{"compound": "non-crystalline In-Zn oxide of metal composition In:Zn = 1:5", "system": "Zn atom (bonded to 4 O at 1.96 to 2.02 Å), defect-free, quenched sample 6", "method": "r2SCAN with semicore states", "remark": "such values missed their lab check; a learned potential made the glass", "⁶⁷Zn quadrupole coupling C_Q (eQV_zz/h) [MHz]": -13.3}
{"compound": "non-crystalline Ga-Zn oxide of metal composition Ga:Zn = 1:2", "system": "Zn atom (bonded to 4 O at 1.90 to 2.07 Å), defect-free, quenched sample 5", "method": "LAK on r2SCAN geometries", "remark": "such values missed their lab check; a learned potential made the glass", "⁶⁷Zn quadrupole coupling C_Q (eQV_zz/h) [MHz]": 24.8}